DFT results

Task: estimate the DFT (r2SCAN) result for an O atom (bonded to 4 Zn; 2.57 Å from the defect) at an O vacancy (charge +2; the missing O was bonded to 4 Zn; nearest metals Zn at 2.4 Å, Zn at 2.5 Å, Zn at 2.5 Å, Zn at 2.6 Å and Zn at 2.8 Å) in amorphous In-Zn-O with In:Zn = 1:3 (remark: not checked against measurements; a learned potential made the glass; without the cell's charged background, about 0.2 eV higher per unit of positive charge; with the core hole its sign may differ).
Answer: initial-state O 1s binding-energy shift (relative to its element's mean in the defect-free film) 0.67 eV and initial-state O 1s binding-energy shift (relative to the same atom without the defect) 0.55 eV

Task: estimate the DFT (r2SCAN) result for an O atom (bonded to 2 In and 2 Zn; 3.36 Å from the defect) at an O vacancy (charge 0; the missing O was bonded to 3 In; nearest metals In at 1.3 Å, In at 1.9 Å, In at 2.6 Å, In at 3.6 Å and Zn at 3.8 Å) in amorphous multicomponent oxide with In, Ga and Zn cations in a mole ratio of 3:1:2 (remark: not checked against measurements; a learned potential made the glass; with the core hole its sign may differ).
Answer: initial-state O 1s binding-energy shift (relative to its element's mean in the defect-free film) 0.11 eV and initial-state O 1s binding-energy shift (relative to the same atom without the defect) 0.04 eV

Q: What does DFT (r2SCAN) give for an O atom (bonded to 3 In and 2 Zn; to 2 In and 2 Zn without the defect; 2.45 Å from the defect) at interstitial H (charge -1; as H on metal; nearest metals Zn at 1.7 Å, Zn at 1.9 Å, In at 2.5 Å, Zn at 2.6 Å and Zn at 2.7 Å) in amorphous In-Zn-O with In:Zn = 1:5 (remark: not checked against measurements; a learned potential made the glass; usually not the lowest form at this charge; without the cell's charged background, about 0.2 eV higher per unit of positive charge; with the core hole its sign may differ)?
A: The initial-state O 1s binding-energy shift (relative to its element's mean in the defect-free film) is -0.21 eV and the initial-state O 1s binding-energy shift (relative to the same atom without the defect) is -0.08 eV.

Q: What does DFT (r2SCAN) give for an O atom (bonded to 3 In and 1 Zn; 3.29 Å from the defect) at interstitial H (charge +1; as a hydroxyl; nearest metals Zn at 2.6 Å, Ga at 2.6 Å, Zn at 2.7 Å, In at 2.8 Å and In at 3.2 Å) in amorphous phase of InGaZnO4 (3 K/ps quench) (remark: not checked against measurements; a learned potential made the glass; includes a lasting rearrangement of the glass; without the cell's charged background, about 0.2 eV higher per unit of positive charge; with the core hole its sign may differ)?
A: The initial-state O 1s binding-energy shift (relative to its element's mean in the defect-free film) is 0.39 eV and the initial-state O 1s binding-energy shift (relative to the same atom without the defect) is 0.10 eV.

Task: estimate the DFT (r2SCAN) result for an O atom (bonded to 1 Ga and 3 Zn; 2.95 Å from the defect) at an O vacancy (charge 0; the missing O was bonded to 2 Ga and 1 Zn; nearest metals Ga at 1.4 Å, Ga at 1.6 Å, Zn at 1.7 Å, Zn at 3.3 Å and Zn at 3.4 Å) in amorphous Ga-Zn oxide (Ga:Zn = 1:5) (remark: not checked against measurements; a learned potential made the glass; with the core hole its sign may differ).
Answer: initial-state O 1s binding-energy shift (relative to its element's mean in the defect-free film) 0.42 eV and initial-state O 1s binding-energy shift (relative to the same atom without the defect) -0.06 eV

Q: What does DFT (r2SCAN) give for an O atom (bonded to 2 In and 1 Ga; 3.41 Å from the defect) at an O vacancy holding one H (charge -1; as H on metal; the missing O was bonded to 1 In and 2 Ga; nearest metals In at 1.5 Å, Ga at 1.7 Å, Ga at 2.7 Å, Ga at 3.5 Å and In at 3.7 Å) in amorphous In-Ga oxide (In:Ga = 1:1) (remark: not checked against measurements; a learned potential made the glass; metals trap two of the electrons, and in HSE06 such forms are almost never as stable as charge +1; without the cell's charged background, about 0.2 eV higher per unit of positive charge; with the core hole its sign may differ)?
A: The initial-state O 1s binding-energy shift (relative to its element's mean in the defect-free film) is -0.42 eV and the initial-state O 1s binding-energy shift (relative to the same atom without the defect) is 0.13 eV.

Task: estimate the DFT (r2SCAN) result for an O atom (bonded to 3 In; 3.49 Å from the defect) at an O vacancy holding two H (charge +2; as one H on metal and a hydroxyl; the missing O was bonded to 3 In; nearest metals In at 2.0 Å, In at 2.3 Å, In at 2.6 Å, In at 2.9 Å and In at 3.3 Å) in amorphous multicomponent oxide with In, Ga and Zn cations in a mole ratio of 5:1:6 (remark: not checked against measurements; a learned potential made the glass; without the cell's charged background, about 0.2 eV higher per unit of positive charge; with the core hole its sign may differ).
Answer: initial-state O 1s binding-energy shift (relative to its element's mean in the defect-free film) -0.17 eV and initial-state O 1s binding-energy shift (relative to the same atom without the defect) 0.07 eV

Q: What does DFT (r2SCAN) give for an O atom (bonded to 4 In; 2.63 Å from the defect) at interstitial H (charge +1; as a hydroxyl; nearest metals Ga at 2.5 Å, Zn at 2.6 Å, In at 2.7 Å, In at 2.9 Å and In at 3.1 Å) in amorphous In-Ga-Zn oxide (In:Ga:Zn = 3:1:1) (remark: not checked against measurements; a learned potential made the glass; without the cell's charged background, about 0.2 eV higher per unit of positive charge; with the core hole its sign may differ)?
A: The initial-state O 1s binding-energy shift (relative to its element's mean in the defect-free film) is 0.30 eV and the initial-state O 1s binding-energy shift (relative to the same atom without the defect) is 0.15 eV.

Q: What does DFT (r2SCAN) give for an O atom (bonded to 2 In and 1 Ga; 3.94 Å from the defect) at an O vacancy (charge 0; the missing O was bonded to 3 In; nearest metals In at 1.8 Å, In at 2.2 Å, In at 2.3 Å, In at 2.8 Å and Ga at 3.8 Å) in amorphous In-Ga oxide (In:Ga = 3:1) (remark: not checked against measurements; a learned potential made the glass; with the core hole its sign may differ)?
A: The initial-state O 1s binding-energy shift (relative to its element's mean in the defect-free film) is 0.15 eV and the initial-state O 1s binding-energy shift (relative to the same atom without the defect) is 0.05 eV.

Q: What does DFT (r2SCAN) give for an O atom (bonded to 2 In and 2 Zn; 3.65 Å from the defect) at an O vacancy holding two H (charge +2; as one H on metal and a hydroxyl; the missing O was bonded to 2 In and 2 Ga; nearest metals Ga at 1.8 Å, Ga at 2.2 Å, In at 2.4 Å, In at 2.5 Å and Zn at 3.5 Å) in amorphous multicomponent oxide with In, Ga and Zn cations in a mole ratio of 4:2:3 (remark: not checked against measurements; a learned potential made the glass; without the cell's charged background, about 0.2 eV higher per unit of positive charge; with the core hole its sign may differ)?
A: The initial-state O 1s binding-energy shift (relative to its element's mean in the defect-free film) is 0.08 eV and the initial-state O 1s binding-energy shift (relative to the same atom without the defect) is 0.04 eV.

Task: estimate the DFT (r2SCAN) result for an O atom (bonded to 2 In and 2 Zn; 3.88 Å from the defect) at interstitial H (charge +1; as a hydroxyl; nearest metals Zn at 2.3 Å, Ga at 2.4 Å, Ga at 2.7 Å, Zn at 2.9 Å and Zn at 3.1 Å) in amorphous multicomponent oxide with In, Ga and Zn cations in a mole ratio of 1:1:2 (remark: not checked against measurements; a learned potential made the glass; includes a lasting rearrangement of the glass; without the cell's charged background, about 0.2 eV higher per unit of positive charge; with the core hole its sign may differ).
Answer: initial-state O 1s binding-energy shift (relative to its element's mean in the defect-free film) -0.24 eV and initial-state O 1s binding-energy shift (relative to the same atom without the defect) 0.41 eV

Q: What does DFT (r2SCAN) give for an O atom (bonded to 4 In; 2.06 Å from the defect) at interstitial H (charge -1; as a hydroxyl; nearest metals Ga at 2.4 Å, In at 2.6 Å, In at 2.7 Å, In at 2.8 Å and In at 3.2 Å) in amorphous multicomponent oxide with In, Ga and Zn cations in a mole ratio of 4:1:1 (remark: not checked against measurements; a learned potential made the glass; metals trap two of the electrons, and in HSE06 such forms are almost never as stable as charge +1; includes a lasting rearrangement of the glass; without the cell's charged background, about 0.2 eV higher per unit of positive charge; with the core hole its sign may differ)?
A: The initial-state O 1s binding-energy shift (relative to its element's mean in the defect-free film) is 0.77 eV and the initial-state O 1s binding-energy shift (relative to the same atom without the defect) is 0.08 eV.

Q: What does DFT (r2SCAN) give for an O atom (bonded to 2 In and 1 Ga; 3.20 Å from the defect) at an O vacancy holding one H (charge -1; as H on metal; the missing O was bonded to 4 In; nearest metals In at 1.7 Å, In at 1.9 Å, In at 2.2 Å, In at 3.1 Å and In at 3.7 Å) in amorphous In-Ga-Zn oxide (In:Ga:Zn = 10:1:1) (remark: not checked against measurements; a learned potential made the glass; it may ionize in a larger cell; metals trap two of the electrons, and in HSE06 such forms are almost never as stable as charge +1; without the cell's charged background, about 0.2 eV higher per unit of positive charge; with the core hole its sign may differ)?
A: The initial-state O 1s binding-energy shift (relative to its element's mean in the defect-free film) is -0.14 eV and the initial-state O 1s binding-energy shift (relative to the same atom without the defect) is -0.01 eV.

Task: estimate the DFT (r2SCAN) result for an O atom (bonded to 1 In and 2 Ga; 3.49 Å from the defect) at an O vacancy (charge +2; the missing O was bonded to 1 In and 2 Ga; nearest metals In at 2.1 Å, Ga at 2.6 Å, Ga at 2.7 Å, Zn at 3.2 Å and In at 3.3 Å) in amorphous multicomponent oxide with In, Ga and Zn cations in a mole ratio of 2:1:1 (remark: not checked against measurements; a learned potential made the glass; without the cell's charged background, about 0.2 eV higher per unit of positive charge; with the core hole its sign may differ).
Answer: initial-state O 1s binding-energy shift (relative to its element's mean in the defect-free film) 0.15 eV and initial-state O 1s binding-energy shift (relative to the same atom without the defect) 0.01 eV

Task: estimate the DFT (r2SCAN) result for an O atom (bonded to 1 In and 3 Zn; 3.17 Å from the defect) at interstitial H (charge +1; as a hydroxyl; nearest metals Zn at 2.5 Å, In at 2.5 Å, In at 2.7 Å, In at 2.7 Å and In at 2.8 Å) in amorphous In-Zn-O with In:Zn = 1:2 (remark: not checked against measurements; a learned potential made the glass; without the cell's charged background, about 0.2 eV higher per unit of positive charge; with the core hole its sign may differ).
Answer: initial-state O 1s binding-energy shift (relative to its element's mean in the defect-free film) -0.08 eV and initial-state O 1s binding-energy shift (relative to the same atom without the defect) 0.18 eV

Q: What does DFT (r2SCAN) give for an O atom (bonded to 1 In and 3 Zn; 3.14 Å from the defect) at an O vacancy (charge 0; the missing O was bonded to 2 In and 2 Zn; nearest metals Zn at 1.8 Å, In at 1.9 Å, Zn at 2.2 Å, In at 2.5 Å and In at 2.9 Å) in amorphous In-Ga-Zn oxide (In:Ga:Zn = 2:1:2) (remark: not checked against measurements; a learned potential made the glass; it may ionize in a larger cell; with the core hole its sign may differ)?
A: The initial-state O 1s binding-energy shift (relative to its element's mean in the defect-free film) is 0.14 eV and the initial-state O 1s binding-energy shift (relative to the same atom without the defect) is 0.08 eV.

Q: What does DFT (r2SCAN) give for an O atom (bonded to 1 In, 1 Ga and 1 Zn; 2.90 Å from the defect) at an O vacancy holding one H (charge +1; as H on metal; the missing O was bonded to 2 In and 2 Ga; nearest metals Ga at 2.1 Å, In at 2.2 Å, In at 2.2 Å, Ga at 2.4 Å and In at 3.5 Å) in amorphous multicomponent oxide with In, Ga and Zn cations in a mole ratio of 3:2:1 (remark: not checked against measurements; a learned potential made the glass; without the cell's charged background, about 0.2 eV higher per unit of positive charge; with the core hole its sign may differ)?
A: The initial-state O 1s binding-energy shift (relative to its element's mean in the defect-free film) is -0.06 eV and the initial-state O 1s binding-energy shift (relative to the same atom without the defect) is 0.19 eV.

Q: What does DFT (r2SCAN) give for an O atom (bonded to 2 In and 1 Zn; 3.87 Å from the defect) at an O vacancy (charge 0; the missing O was bonded to 3 In; nearest metals In at 1.7 Å, In at 1.8 Å, In at 2.8 Å, In at 3.3 Å and In at 3.7 Å) in amorphous In-Zn oxide (In:Zn = 2:1) (remark: not checked against measurements; a learned potential made the glass; with the core hole its sign may differ)?
A: The initial-state O 1s binding-energy shift (relative to its element's mean in the defect-free film) is 0.18 eV and the initial-state O 1s binding-energy shift (relative to the same atom without the defect) is 0.03 eV.

Q: What does DFT (r2SCAN) give for an O atom (bonded to 2 In and 1 Ga; 3.62 Å from the defect) at an O vacancy holding one H (charge +1; as H on metal; the missing O was bonded to 2 In and 1 Ga; nearest metals In at 2.0 Å, In at 2.1 Å, Ga at 3.0 Å, In at 3.3 Å and Zn at 3.3 Å) in amorphous multicomponent oxide with In, Ga and Zn cations in a mole ratio of 1:2:1 (remark: not checked against measurements; a learned potential made the glass; without the cell's charged background, about 0.2 eV higher per unit of positive charge; with the core hole its sign may differ)?
A: The initial-state O 1s binding-energy shift (relative to its element's mean in the defect-free film) is 0.40 eV and the initial-state O 1s binding-energy shift (relative to the same atom without the defect) is -0.08 eV.

Q: What does DFT (r2SCAN) give for an O atom (bonded to 4 In; 3.98 Å from the defect) at an O vacancy holding two H (charge +2; as one H on metal and a hydroxyl; the missing O was bonded to 4 In; nearest metals In at 1.9 Å, In at 2.2 Å, In at 2.3 Å, In at 2.5 Å and In at 3.7 Å) in amorphous In2O3 (remark: not checked against measurements; a learned potential made the glass; without the cell's charged background, about 0.2 eV higher per unit of positive charge; with the core hole its sign may differ)?
A: The initial-state O 1s binding-energy shift (relative to its element's mean in the defect-free film) is -0.07 eV and the initial-state O 1s binding-energy shift (relative to the same atom without the defect) is 0.01 eV.

Q: What does DFT (r2SCAN) give for an O atom (bonded to 3 Ga; 2.85 Å from the defect) at an O vacancy (charge +2; the missing O was bonded to 1 In and 3 Ga; nearest metals Ga at 2.2 Å, In at 2.3 Å, Ga at 2.5 Å, Ga at 2.6 Å and Ga at 3.0 Å) in amorphous In-Ga-Zn oxide (In:Ga:Zn = 1:3:2) (remark: not checked against measurements; a learned potential made the glass; without the cell's charged background, about 0.2 eV higher per unit of positive charge; with the core hole its sign may differ)?
A: The initial-state O 1s binding-energy shift (relative to its element's mean in the defect-free film) is 0.97 eV and the initial-state O 1s binding-energy shift (relative to the same atom without the defect) is 0.18 eV.

Task: estimate the DFT (r2SCAN) result for an O atom (neighbours Ga at 1.81 Å (which has 4 O), Zn at 1.92 Å (4 O), In at 2.11 Å (5 O); 2.8 Å from the defect) at an O vacancy (charge 0; the missing O was bonded to 2 In, 1 Ga and 1 Zn; nearest metals Ga at 1.8 Å, In at 2.1 Å, In at 2.1 Å, Zn at 2.5 Å and Ga at 3.5 Å) in amorphous multicomponent oxide with In, Ga and Zn cations in a mole ratio of 5:1:3 (remark: not checked against measurements; a learned potential made the glass; with the core hole its sign may differ).
Answer: initial-state O 1s binding-energy shift (relative to its element's mean in the defect-free film) 0.17 eV and initial-state O 1s binding-energy shift (relative to the same atom without the defect) -0.45 eV